Simulation summary

orthorhombic NiYGe3 (space group Cmmm), (100)-oriented surface, 8.1 Å film by HISS -> workfunction 4.4 eV
orthorhombic HgMg4SeTe4 (space group Imm2) by PBEsol -> cell volume per atom 32 Å³/atom
orthorhombic LaAsS (space group Pnma), (010)-oriented surface, 3.9 Å film by r2SCAN+D3(BJ)-ATM -> surface formation energy 0.8 J m⁻²
rhombohedral MoW2Si5C8 (space group R3m), point defect Ge_{C} (site 1 of 8), 12.5% Ge by WC -> electronic density of states near the Fermi level (within about 0.4 eV) 0.398 states/eV per atom
ZnIn5Te8 (space group C2), neutral In vacancy (site 2 of 4), 28-atom cell, from the pure elements by r2SCAN+D3(BJ) (remark: doubtful: it includes the strain energy of another functional's geometry) -> formation energy 0.7 eV
MgMnIn4S8 (space group R3m), P substituting for S (next to 3 In and 1 Mg), 1 in 16 by r²SCAN (remark: not the ground state) -> net spin magnetisation per cell 9.001 Bohr magnetons, largest local magnetic moment (spin contribution) 4.325 Bohr magnetons
monoclinic OsK2Br6 (space group C2/m), (001)-oriented surface, 17.8 Å film by r²SCAN -> surface formation energy 0.1 J m⁻²
Ti3Ru2NiGa2Al (space group Amm2) by PET-OMat-S (machine-learned potential) -> formation energy from the elements -0.6 eV atom⁻¹
Ruddlesden-Popper ZrBa2O4, point defect Sr_{Zr}, 1 in 5 by r2SCAN+rVV10 -> substitutional energy 8.6 eV
monoclinic HfSSe (space group C2/m), sheet, 2 layers by rVV10 -> CBM depth below vacuum 5.3 eV
tetragonal Al2CuNb (space group P4/mmm), neutral point defect V_{Cu}, 32-atom cell by r2SCAN+SOC -> electronic density of states near the Fermi level (within about 0.4 eV) 0.286 states/eV per atom
In6PAs5 (space group R3), O substituting for As (site 2 of 3), 1 in 20 by MACE-MPA-0 (machine-learned potential) -> substitutional energy -1.0 eV
chalcopyrite ZnSiSb2, (110)-oriented surface, 12.8 Å film by r²SCAN -> ionization potential 4.9 eV
TlInF3 (space group C2/m), (110) surface, 4.2 Å film by HSEsol -> ionization potential 7.1 eV
monoclinic Ni2Sc2Si (space group C2/c), (010)-oriented surface, 10.0 Å film by vdW-DF3-opt2 -> electronic density of states near the Fermi level (within about 0.2 eV) 0.761 states/eV per atom
Sn4Ge10SiC (space group P1) by MACE-MPA-0 (machine-learned potential) -> bulk modulus 62 GPa